MgCuAgI4 (space group I-4, no. 82) / r2SCAN+D3(BJ) (remark: doubtful: it includes the strain energy of another functional's geometry) / energy of mixing ΔE_mix (reference states: MgCu2I4 and MgAg2I4, both in space group I-42m): -0.583 meV atom⁻¹